{"compound": "AgCN", "space_group": "R3m", "method": "evGW0@r2SCAN", "calculated band gap [eV]": 6.12}